Simulation summary

compound, space group, system, functional, result, expt.
InGaB3As5, Cm, -, r2SCAN+SOC, calculated direct band gap 0.573 eV, -
BaMgOPo, P6_3mc, (0001) in-plane biaxial strain of +3%, HISS+SOC, calculated direct band gap 2.172 eV; energy difference ΔE with respect to the unstrained lattice 13.22 meV/atom; mean in-plane normal stress in the tension-positive convention 2.396 GPa, -
ordered GaSb0.75P0.25, P-43m, uniaxial strain ε = -3% along [111], HSE06, calculated direct band gap 0.726 eV, -
Ba3V2O8, R-3m, under 4 GPa pressure, r2SCAN+SOC, calculated direct band gap 4.410 eV, "Ba3V2O8 (rhombohedral, R-3m) at ambient pressure: optical gap = 4.0 eV (fundamental absorption boundary, optical absorption)"